The (100) surface plane of tetragonal scandium(III) phosphate (ScPO4) (#82) (11.4 Å thick layer) was studied in PBE, where its mean distance to the nearest neighbour equals 1.605 Å, its distance between the film's outermost nuclei equals 10.51 Å and its shortest distance between two atoms equals 1.477 Å.
The (010) surface of InGaAlAs3 (Imm2) (4.2 Å film) was studied in PBE, where its mean distance to the nearest neighbour equals 2.466 Å, its distance between the film's outermost nuclei equals 3.160 Å and its shortest distance between two atoms equals 2.420 Å.